First-principles data

We ran r2SCAN on a neutral Si monovacancy ($\mathrm{V_{Si}}$) in Cu$_{2}$HgSiSe$_{4}$ (space group Pmn2$_{1}$) (Si-rich conditions) (remark: ends as Cu on Si's site beside a vacancy of Cu) and found that its E$_{f}$ is 1.49 eV.